DFT results

Compound  Case  Method  Length of the new S-In bond in the product [Å]  Length of the new H-P bond in the product [Å]
clean InP(111)A-2×2  reaction H2S(g) → SH* + H* (dissociative adsorption; SH goes to the In atom and H to the P atom) at two bonded surface atoms (bare In and bare P), 1.80 nm² cell  r2SCAN+rVV10  2.45  1.42